{"compound": "TaW3Se6Te2", "space_group": "No. 187", "system": "iron replacing tungsten (FeW) (next to 3 Se and 3 Te), on 1 of 9 sublattice sites", "method": "HSE06", "largest on-site spin moment [Bohr magnetons]": 3.388}
{"compound": "ZnMoF6", "space_group": "No. 148", "method": "r2SCAN", "largest on-site spin moment [Bohr magnetons]": 1.285}